SrSnSiO5 (100) surface (C2/c), top layer O, then O and SrSnSiO / r2SCAN meta-GGA / computed surface bandgap E_g 2.90 eV
Ca3GeN3 (01-12) surface (R-3), top layer Ca, then N / r2SCAN meta-GGA / computed surface bandgap E_g 0.00 eV
bodieite (Bi2(SO4)(TeO3)2), (310) facet, top layer Bi, then BiO / r2SCAN meta-GGA / computed surface bandgap E_g 3.62 eV
Y3CoAlS7 (10-10) surface (P6_3), top layer S, then S and Y / r2SCAN meta-GGA / computed surface bandgap E_g 0.52 eV
ScCrF6 (Fm-3m), (111) surface, ending in half a plane of Cr over 3 F / r²SCAN+U / computed surface bandgap E_g 2.59 eV
Pb2CoWO6 (10-1) surface (C2/m), top layer 2 O, then O / r²SCAN+U / computed surface bandgap E_g 2.32 eV
C14H28Cu2O20 (010) surface (P-1), top layer HO (out of H2O), then H (out of H2O) and H / r²SCAN+rVV10 / computed surface bandgap E_g 1.25 eV
tetragonal WO3 (100) surface (P4/ncc), top layer a half-occupied layer of WO, then O / r2SCAN meta-GGA / computed surface bandgap E_g 1.40 eV
CuScOSe (101) surface (P4/nmm), top layer Se, then CuO / r2SCAN meta-GGA / computed surface bandgap E_g 0.61 eV
SrSnF4 (102) surface (P4/nmm), top layer F, then F and F / r²SCAN+rVV10 / computed surface bandgap E_g 3.24 eV
In4GeSb2Te (001) surface (I-42m), top layer a half-occupied layer of Sb, then 2 In / r²SCAN+rVV10 / computed surface bandgap E_g 0.14 eV
betaII-Li2ZnSiO4 (110) surface, top layer Zn, then O / r2SCAN meta-GGA / computed surface bandgap E_g 4.22 eV
SnB2O3F2 (10-10) surface (P31m), top layer a half-occupied layer of SnO, then BF / r2SCAN meta-GGA / computed surface bandgap E_g 4.60 eV
Al3O3N (100) surface (Pnma), top layer a half-occupied layer of Al2O2, then AlON / r2SCAN meta-GGA / computed surface bandgap E_g 2.29 eV
ReOF4 (20-1) surface (C2/c), top layer F, then OF / r²SCAN+rVV10 / computed surface bandgap E_g 1.57 eV
Sr2AlGeP (100) surface (P2_1/m), top layer SrP, then Sr / r²SCAN+rVV10 / computed surface bandgap E_g 0.41 eV